At the r²SCAN+rVV10 level, hexagonal GST-124 (No. 166) shows a density-of-states mass of the electrons of 0.97 mₑ, an electron mass in the lightest direction of 0.11 mₑ, an electron mass in the heaviest direction of 0.42 mₑ, an electrons' distance to the next band at their edge of 0.12 eV, a density-of-states mass of the holes of 0.12 mₑ and a hole mass in the lightest direction of 0.07 mₑ. According to r²SCAN, rhombohedral dibismuth tritelluride has a density-of-states mass of the electrons of 0.19 mₑ, an electron mass in the lightest direction in r2SCAN of 0.13 mₑ, an electron mass in the heaviest direction in r2SCAN of 0.54 mₑ, an electrons' distance to the next band at their edge of 0.29 eV, a density-of-states mass of the holes of 0.20 mₑ and a hole mass in the lightest direction of 0.13 mₑ. Measurements on Bi2Te3 (R-3m) find an electron mass of 0.58 m_e (tetradymite, density-of-states) and a hole mass of 0.21 m_e (300 K). According to r²SCAN+rVV10, tetragonal ZnSr₂N₂ (No. 139) has a density-of-states mass of the electrons of 0.51 mₑ, an electron mass in the lightest direction of 0.24 mₑ, an electron mass in the heaviest direction of 0.74 mₑ, an electrons' distance to the next band at their edge of 1.43 eV, a density-of-states mass of the holes of 3.72 mₑ and a hole mass in the lightest direction of 0.73 mₑ. According to r²SCAN+D4, trigonal Ga₅ZnSe₆ (No. 164) has a density-of-states mass of the electrons of 0.16 mₑ, an electrons' least distance to the next band, among the states near their edge of 0.09 eV, an electron mass in the lightest direction of 0.14 mₑ, an electron mass in the heaviest direction of 0.30 mₑ, an electrons' distance to the next band at their edge of 0.26 eV and a density-of-states mass of the holes of 0.88 mₑ. According to r²SCAN+rVV10, cubic PbCs₂GeBr₆ (No. 225) has a density-of-states mass of the electrons of 0.80 mₑ, an electron mass in the lightest direction of 0.24 mₑ, an electron mass in the heaviest direction of 0.24 mₑ, an electrons' distance to the next band at their edge of 0.00 eV, a density-of-states mass of the holes of 0.11 mₑ and a hole mass in the lightest direction of 0.12 mₑ. According to r²SCAN, orthorhombic SnInSeCl (No. 63) has a density-of-states mass of the electrons of 0.81 mₑ, an electron mass in the lightest direction of 0.33 mₑ, an electron mass in the heaviest direction of 0.39 mₑ, an electrons' distance to the next band at their edge of 0.20 eV, a density-of-states mass of the holes of 0.32 mₑ and a hole mass in the lightest direction of 0.11 mₑ. According to r²SCAN+rVV10, orthorhombic thallium monoiodide has a density-of-states mass of the electrons of 0.56 mₑ, an electron mass in the lightest direction of 0.25 mₑ, an electron mass in the heaviest direction of 0.34 mₑ, an electrons' distance to the next band at their edge of 0.63 eV, a density-of-states mass of the holes of 1.04 mₑ and a hole mass in the lightest direction of 0.34 mₑ. According to r²SCAN+rVV10, triclinic MnMgBr₅ (No. 1) has a density-of-states mass of the electrons of 8.00 mₑ, an electron mass in the lightest direction of 1.02 mₑ, an electrons' distance to the next band at their edge of 1.85 eV, a density-of-states mass of the holes of 6.20 mₑ, a hole mass in the lightest direction of 2.00 mₑ and a hole mass in the heaviest direction of 8.69 mₑ. At the r²SCAN level, P-aurous bromide shows a density-of-states mass of the electrons of 0.64 mₑ, an electron mass in the lightest direction of 0.53 mₑ, an electron mass in the heaviest direction of 0.69 mₑ, an electrons' distance to the next band at their edge of 1.36 eV, a density-of-states mass of the holes of 3.74 mₑ and a hole mass in the lightest direction of 0.45 mₑ. According to r²SCAN+rVV10, RhOCl (Pmmn) has a density-of-states mass of the electrons of 2.30 mₑ, an electron mass in the lightest direction of 0.34 mₑ, an electron mass in the heaviest direction of 5.31 mₑ, an electrons' distance to the next band at their edge of 0.32 eV, a density-of-states mass of the holes of 0.82 mₑ and a hole mass in the lightest direction of 0.15 mₑ. At the r²SCAN level, orthorhombic GaLuSiO₅ (No. 55) shows a density-of-states mass of the electrons of 0.50 mₑ, an electron mass in the lightest direction of 0.46 mₑ, an electron mass in the heaviest direction of 0.55 mₑ, an electrons' distance to the next band at their edge of 0.67 eV, a density-of-states mass of the holes of 6.10 mₑ and a hole mass in the lightest direction of 1.57 mₑ. According to r²SCAN+rVV10, cubic PtGeSe (No. 198) has a density-of-states mass of the electrons of 2.43 mₑ, an electron mass in the lightest direction of 0.67 mₑ, an electron mass in the heaviest direction of 0.67 mₑ, an electrons' distance to the next band at their edge of 0.13 eV, a density-of-states mass of the holes of 1.75 mₑ and a hole mass in the lightest direction of 0.30 mₑ.